Computed values

Task: estimate the HSE06 (partly with r2SCAN force constants) + T-matrix result for a H-for-N substitution in beta-silicon nitride (H_N on the 2c site (3-fold axis), q = -2, relaxed to H_i beside V_N) (remark: not checked against measurements; the defect's scattering is probably a little low; a charged defect's resonance can depend on the cell's size; this method makes the pure crystal's conductivity far too high; rough, as an atom is too loosely held to be harmonic).
Answer: lowest resonant phonon-scattering frequency, sharp or broad, from the scattering phase shifts 6.9 THz